First-principles data

1. As$_{3}$Sc$_{4}$Te in Cmmm, no. 65, S replacing Te, 1 in 4: OFR2 density of states within about 0.4 eV of the Fermi level 0.292 states/eV per atom
2. LaMg$_{5}$Sr$_{4}$ in P4/mmm, no. 123: PET-OMat-S (machine-learned potential) lowest optical phonon at the zone centre (negative if imaginary) 38.42 cm⁻¹
3. B2 RuTi, Ni replacing Ti, 1 in 16: PBEsol+DMFT largest lasting moment of a d shell in the paramagnet 0.523 μB, largest instantaneous moment of a d shell 1.558 μB
4. Al$_{2}$Cu$_{2}$FeHf$_{2}$Pd in Pmm2, no. 25, neutral Hf vacancy, 32-atom cell, from the pure elements: MACE-MPA-0 (machine-learned potential) formation energy 0.96 eV
5. Bi$_{8}$O$_{8}$S$_{3}$Te in C2/m, no. 12: r2SCAN hole mass (harmonic mean over directions) 0.484 m_e, energy of mixing from Bi2O2S and Bi2O2Te in the Pnnm structure 12.66 meV/atom
6. HgZnSe2 in P1, neutral Se vacancy (site 3 of 4), 32-atom cell, from the pure elements: PBEsol formation energy 1.76 eV
7. Li5Tl2 in R-3m, Ag substituting for Tl, 1 in 8: PBEsol density of states within about 0.4 eV of the Fermi level 0.347 states/eV per atom
8. As$_{2}$Ca(010) surface in Pnma, no. 62, 5.7 Å film: PBEsol (remark: doubtful) work function 4.02 eV
9. MnO$_{8}$V$_{3}$ in C2, no. 5, neutral vanadium vacancy (site 2 of 2), 24-atom cell, from the pure elements: PBEsol (remark: not the ground state; doubtful) formation energy 6.61 eV
10. La$_{2}$SbSe(11$\bar{2}$0) surface in R$\bar{3}$m, no. 166, 11.1 Å film: HSE06 calculated band gap 0.00 eV
11. Si$_{3}$VW$_{4}$(101) surface in I4/mcm, no. 140, 10.7 Å film: MS-PBEl density of states within about 0.2 eV of the Fermi level 0.702 states/eV per atom
12. Sc4PdGa3 in P4/mmm: PBEsol lowest optical phonon at the zone centre (negative if imaginary) 77.66 cm⁻¹
13. Co4Ga3Al in P4/mmm: PBEsol+DMFT largest lasting moment of a d shell in the paramagnet 0.211 μB, largest instantaneous moment of a d shell 1.369 μB, mass enhancement of the quasiparticles 1.474
14. Cu$_{5}$Sc$_{6}$Zn in Cmmm, no. 65, Hf replacing Sc (next to 7 Cu, 6 Sc and 1 Zn), 1 in 18: HSE06 substitution energy 0.53 eV
15. MoN$_{4}$Ta$_{2}$W in P2/m, no. 10, neutral Mo vacancy, 32-atom cell: HSE06 density of states within about 0.4 eV of the Fermi level 0.260 states/eV per atom
16. AgMg$_{4}$SrZn$_{2}$ in R$\bar{3}$m, no. 166, neutral Mg interstitial, 32-atom cell: SOGGA density of states within about 0.4 eV of the Fermi level 0.424 states/eV per atom